CoGa₂IO₈ in Cmmm / DFT (r2SCAN) / electron mass (along a): 0.44 m_e / electron mass (along b): 0.52 m_e / electron mass (along c): 0.61 m_e
lithiophorite (LiMn₃Al₂O₆(OH)₆) / r2SCAN+U+rVV10 / electron mass (along b): 1.7 m_e / electron mass (along a): 2.7 m_e
RbUI₂Br₈ in P1̄ / r2SCAN+rVV10 / electron mass (at 16° from [01−1]): 1.2 m_e / electron mass (at 26° from the normal to the bc plane): 7.7 m_e
Na₂Ca₃Si₃O₁₀ in C2/c / DFT (r2SCAN) / electron mass (at 14° from a): 0.47 m_e / electron mass (at 14° from the normal to the ab plane): 0.50 m_e / electron mass (along b): 0.53 m_e
C₁₈H₁₂Br₂ in P2₁/c / r2SCAN+rVV10 / electron mass (along a): 0.82 m_e / electron mass (normal to the ab plane): 3.3 m_e / electron mass (along b): 7.0 m_e
TlCr₅Se₈ in C2/m / DFT (r2SCAN) / electron mass (at 18° from the normal to the bc plane): 0.96 m_e / electron mass (along b): 1.1 m_e / electron mass (at 18° from c): 4.2 m_e
TlPdGaF₆ in P312 / DFT (r2SCAN) / electron mass (in the ab plane): 26 m_e
K₂LiAgSe₂ in Ibam / r2SCAN+rVV10 / electron mass (along c): 0.25 m_e / electron mass (along b): 0.26 m_e / electron mass (along a): 0.26 m_e
Ac₂AgPuO₈ in P1̄ / DFT (r2SCAN) / electron mass (at 19° from the normal to the ab plane): 1.0 m_e / electron mass (at 20° from [1−10]): 1.8 m_e / electron mass (at 17° from [110]): 3.2 m_e
C₁₃H₉NO₂ in P2₁ / r2SCAN+rVV10 / electron mass (at 11° from the normal to the bc plane): 2.6 m_e / electron mass (along b): 5.0 m_e / electron mass (at 11° from c): 6.4 m_e
C₆H₈N₂O₂ in P1̄ / r2SCAN+rVV10 / electron mass (at 2° from a): 2.1 m_e / electron mass (at 4° from the normal to the ac plane): 21 m_e / electron mass (at 7° from c): 44 m_e
Na₂YMoF₈ in P2/m / r2SCAN+U / electron mass (along c): 5.2 m_e / electron mass (along b): 18 m_e
K₃Ba₂TcO₆ in C2/m / DFT (r2SCAN) / electron mass (along b): 7.8 m_e / electron mass (normal to the bc plane): 11 m_e / electron mass (along c): 34 m_e
Ba2Fe(BO3)2 in P-1 / r2SCAN+U / electron mass (along [110]): 12 m_e
Tl₂HgSiTe₄ in I4̄2m / r2SCAN+rVV10 / electron mass (in the ab plane): 0.21 m_e / electron mass (along c): 0.17 m_e
TlFe₂AuBr₈ in P1̄ / r2SCAN+U+rVV10 / electron mass (at 14° from c): 12 m_e / electron mass (at 15° from [1−10]): 29 m_e / electron mass (at 17° from [11−1]): 41 m_e
BaGeSe₂ in C2/c / r2SCAN+rVV10 / electron mass (at 6° from a): 0.35 m_e / electron mass (along b): 0.36 m_e / electron mass (at 6° from the normal to the ab plane): 3.8 m_e
C₈H₁₁ClCoN₃O₅P in C2/m / r2SCAN+rVV10 / electron mass (along b): 7.7 m_e
SrAu₂(SO₄)₄ in Fddd / DFT (r2SCAN) / electron mass (along a): 5.0 m_e / electron mass (along b): 8.9 m_e
La2OSeCl2 in Pmc21 / DFT (r2SCAN) / electron mass (along a): 0.70 m_e / electron mass (along c): 1.5 m_e
C₂H₂F₃NO in P2₁2₁2₁ / r2SCAN+rVV10 / electron mass (along c): 9.7 m_e / electron mass (along a): 14 m_e / electron mass (along b): 20 m_e
RbTaTeO6 in P-31c / DFT (r2SCAN) / electron mass (in the ab plane): 0.52 m_e
RaWO₄ in I4₁/a / DFT (r2SCAN) / electron mass (in the ab plane): 1.5 m_e / electron mass (along c): 24 m_e
Cs₃Mo₂O₈H in C2/m / DFT (r2SCAN) / electron mass (along b): 3.0 m_e / electron mass (at 18° from c): 3.0 m_e / electron mass (at 18° from the normal to the bc plane): 17 m_e
ReSbO6 in P21/m / DFT (r2SCAN) / electron mass (along b): 1.1 m_e / electron mass (at 12° from a): 1.6 m_e / electron mass (at 12° from the normal to the ab plane): 4.7 m_e
KLi₂AcCl₆ in R3 / r2SCAN+rVV10 / electron mass (in the ab plane): 1.1 m_e / electron mass (along c): 0.42 m_e
ordered W₀.₂₅Mo₀.₇₅S₂ in P6̄m2 / r2SCAN+rVV10 / electron mass (in the ab plane): 0.60 m_e / electron mass (along c): 1.6 m_e
C16H20S2Si2 in P21/c / r2SCAN+rVV10 / electron mass (along c): 2.0 m_e / electron mass (along b): 2.7 m_e
BaSnF4 in Amm2 / DFT (r2SCAN) / electron mass (along a): 0.50 m_e / electron mass (along b): 0.62 m_e / electron mass (along c): 0.69 m_e
Mg₂TaMoO₆ in R3 / r2SCAN+U / electron mass (in the ab plane): 5.7 m_e / electron mass (along c): 3.4 m_e
AgScTe₂ in P4̄m2 / r2SCAN+rVV10 / electron mass (in the ab plane): 1.5 m_e / electron mass (along c): 0.95 m_e
K3BN2 in R-3c / DFT (r2SCAN) / electron mass (in the ab plane): 0.46 m_e / electron mass (along c): 0.52 m_e